Simulation summary

We ran PBEsol (partly with r2SCAN force constants) + T-matrix and Boltzmann transport on a K_Si center in 4H-SiC (4H, Si(k) site, charge state +1, 2 unpaired electrons, free-carrier scattering neglected, defect concentration 1 × 10²⁰ cm⁻³, directionally averaged) (remark: the same calculation in r2SCAN missed its lab check on dopants that give free carriers; leaves out scattering by the defect's spin or reorientation; from a small supercell, whose images affect the defect strongly) and found that its κ_lat at 300 K with the defects modeled as pure mass disorder is 376 W m-1 K-1.